DFT results

At the r2SCAN+rVV10 level, C2/m As2Te3(100) on Fm-3m K2Te(111) shows a work per unit area to separate the interface into two free surfaces of 0.229 J m⁻², a shortest film–substrate distance of 3.42 Å and an interface dipole potential of 0.900 eV. At the r2SCAN+rVV10 level, a RuAl (100)/NaBr (100) stack shows a shortest film–substrate distance of 2.89 Å and an interface dipole potential of 1.71 eV. At the r2SCAN+rVV10 level, a TiSe$_2$ (0001)/cubic ZnS (110) stack shows a shortest film–substrate distance of 3.45 Å and an interface dipole potential of 0.0258 eV. According to r2SCAN+rVV10 with HSE06 band edges, the PbF$_2$ (111)/InP (111)A heterojunction, coincidence cell 3 has a valence-band offset (PbF$_2$ minus InP) of -3.11 eV and a conduction-band offset (PbF$_2$ minus InP) of 0.939 eV. According to r2SCAN+rVV10, a LiF (100)/KBr (100) stack has a work per unit area to separate the interface into two free surfaces of 0.219 J m⁻², a shortest film–substrate distance of 2.76 Å and an interface dipole potential of 0.0354 eV. According to r2SCAN+rVV10 with HSE06 band edges, the NbGe$_2$ (10-10)/CaS (100) interface (remark: this method failed a lab check: a barrier's change between two metals on one substrate) has an n-type Schottky barrier height of 0.829 eV and a p-type Schottky barrier height of 2.57 eV. At the r2SCAN+rVV10 with HSE06 band edges level, the ScGe (001)/hexagonal GaN (10-10) interface (remark: this method failed a lab check: a barrier's change between two metals on one substrate) shows an n-type Schottky barrier height of 0.650 eV and a p-type Schottky barrier height of 2.55 eV. At the r2SCAN+rVV10 with HSE06 band edges level, the TaAs$_2$ (100)/B$_6$As (10-11) interface (remark: this method failed a lab check: a barrier's change between two metals on one substrate) shows an n-type Schottky barrier height of 1.29 eV and a p-type Schottky barrier height of 2.11 eV. According to r2SCAN+rVV10, a Li$_3$TaO$_4$ (001)/AuI (001) stack has a work per unit area to separate the interface into two free surfaces of 0.291 J m⁻², a shortest film–substrate distance of 3.28 Å and an interface dipole potential of 0.0962 eV. At the DFT (r2SCAN) level, Sc6In2O (Fm-3m) shows a compression modulus of 82 GPa. At the r2SCAN+rVV10 with HSE06 band edges level, SnSe$_2$/PtTeSe bilayer (remark: this method failed a lab check: barrier for holes) shows a valence-band offset (PtTeSe minus SnSe$_2$) of 0.879 eV. According to r2SCAN+rVV10, a ZnSe (111)A/AgScSe$_2$ (10-10) stack, coincidence cell 2 has a work per unit area to separate the interface into two free surfaces of 1.01 J m⁻², a shortest film–substrate distance of 2.38 Å and an interface dipole potential of -0.647 eV.